Simulation summary

W₂Al (space group P3̄m1) by PBEsol (remark: without LO-TO splitting) => highest zone-center phonon frequency 308 cm-1